Simulation summary

[HISS] trigonal dilithium hexafluorozirconate(10-11) slab, 6.3 Å film: CBM depth below vacuum = 2.25 eV
[HSE06] Hf2NiC (Cmcm), (001) surface, 5.1 Å film: D(E) averaged from about 0.2 eV below to about 0.2 eV above EF = 0.550 states/eV per atom
[rev-vdW-DF2] HfSn3SSe7 (P3m1), neutral Se vacancy (site 2 of 7), 36-atom cell, from the pure elements (remark: doubtful): E_form = 3.50 eV
[PBEsol] Ni4Au3 (I4/mmm, #139): bulk modulus K = 194 GPa
[HSE06] TaAu, (101) film, about 12 Å thick ({111} on the underlying cubic axes), with Nb for the outermost Ta: D(E) averaged from about 0.2 eV below to about 0.2 eV above EF = 0.554 states/eV per atom
[SCAN+rVV10] BaAg3Sb2(1 0 0) slab (C2/m, #12), 7.9 Å film (remark: doubtful: it includes the strain energy of another functional's geometry): specific surface energy = 0.83 J m⁻²
[r2SCAN] La4Cu2O(1 0 0) slab (I4/mmm, #139), 4.9 Å film: vacuum work function = 2.53 eV
[r2SCAN] Y4AsSe3 (Cmmm, #65), neutral Se-site vacancy (VSe) (site 2 of 2), 32-atom cell, from the pure elements: E_form = 4.43 eV
[HSE06] Ca2Au3InGa4 (P-4m2, #115): D(E) averaged from about 0.4 eV below to about 0.4 eV above EF = 0.360 states/eV per atom
[r2SCAN] Ru5Pt3Al8 (Pm-3m, #221) (remark: doubtful): D(E) averaged from about 0.4 eV below to about 0.4 eV above EF = 0.221 states/eV per atom
[r2SCAN] YCu6Ga6 (C2/m): a = 9.848 Å, unit-cell edge length b = 8.637 Å, unit-cell edge length c = 5.100 Å
[PBEsol] dinickel germanide (P63/mmc, #194), substitutional Mo impurity at the Ge site (MoGe), 1 in 12: a = 3.992 Å, unit-cell edge length c = 5.001 Å, average distance from the dopant site to its 11 nearest neighbors = 2.509 Å, ΔV_atom/V_atom = 0.726 %
[AM05] hexagonal cesium cadmium tribromide, neutral Cd-site vacancy (VCd), 30-atom cell (remark: doubtful: the moment doesn't fit the electron count, so bands are partly filled on this k-mesh): total magnetic moment per cell = 0.921 Bohr magnetons, largest atomic spin magnetic moment = 0.070 Bohr magnetons
[MACE-MPA-0 (machine-learned potential)] Co4Cu5AgAl4 (P-1, #2) (remark: doubtful: the cell and its end members may not have kept one structure): ΔH_mix relative to Co2Ag3Al2 (C2/m) and Co2Cu3Al2 (C2/m) = 10.53 meV atom⁻¹
[SevenNet-l3i5 (machine-learned potential)] Ti3TaSn2 (P-3m1, #164): formation energy per atom = -0.28 eV per atom
[SG4] L12 AuCu3 (Pm-3m, #221), substitutional Sc impurity at the Au site (ScAu), 1 in 8: D(E) averaged from about 0.4 eV below to about 0.4 eV above EF = 0.314 states/eV per atom
[LDA] Bi2Ge2O7(1 1 0) slab (C2/m, #12), 5.7 Å film: CBM depth below vacuum = 4.13 eV
[HSE06] TaZn2Al5 (C2/m, #12): formation energy per atom = -0.10 eV per atom
[LDA] Ga2SnI6 (R3, #146), substitutional In impurity at the Sn site (InSn), 1 in 4: total magnetic moment per cell = 0.999 Bohr magnetons, largest atomic spin magnetic moment = 0.245 Bohr magnetons
[PBEsol] Ti4GaC2Se (P-6m2, #187): mean atomic volume = 13.2 Å^3/atom
[r2SCAN] Ba2LaRh (P4/nmm, #129): a = 4.163 Å, unit-cell edge length c = 20.00 Å, crystal density = 4.949 g/cm3, ⟨dNN⟩ = 3.229 Å, minimum distance between any two atoms = 2.903 Å
[r²SCAN-L] Ca2PdAuAl2Ge2 (Pm) (remark: doubtful: it includes the strain energy of another functional's geometry): ΔH_mix relative to CaPdAlGe (R3m) and CaAuAlGe (R3m) = -6.561 meV atom⁻¹
[HSEsol] TaRh5Ga4 (P4/mmm), (110) surface, 8.3 Å film: vacuum work function = 4.80 eV
[r2SCAN] Cd3Hg2SeTe4 (R3m, #160) (remark: doubtful: the gap is so narrow that the bands may be inverted): average electron effective mass = 0.03 m₀